Calculated properties

hexagonal Cu2LiSn (P63/mmc) was studied in anisotropic Eliashberg theory in PBEsol, where its Tc (aniso. Eliashberg) equals 0.0 K.
rock salt LaTe was studied in anisotropic Eliashberg theory in PBEsol, where its Tc (aniso. Eliashberg) equals 0.2 K. In experiments on LaTe (Fm-3m), the superconducting temperature is 1.48 K (NaCl type).
tetragonal HPd3TiZn2 (P4/mmm) was studied in anisotropic Eliashberg theory in PBEsol, where its Tc (aniso. Eliashberg) equals 0.2 K.
Within anisotropic Eliashberg theory in PBEsol, trigonal In2Te (P-3m1) is found to have a Tc (aniso. Eliashberg) of 1.1 K.
orthorhombic AuNaRa (Cmcm) was studied in anisotropic Eliashberg theory in PBEsol, where its Tc (aniso. Eliashberg) equals 0.0 K.
cubic Be2LiPt (Fm-3m) was studied in anisotropic Eliashberg theory in PBEsol, where its Tc (aniso. Eliashberg) equals 2.9 K.
tetragonal BNSc3 (I4mm) was studied in anisotropic Eliashberg theory in PBEsol, where its Tc (aniso. Eliashberg) equals 9.7 K.
Within anisotropic Eliashberg theory in PBEsol, rhombohedral I2La2Te (R-3m) is found to have a Tc (aniso. Eliashberg) of 0.1 K.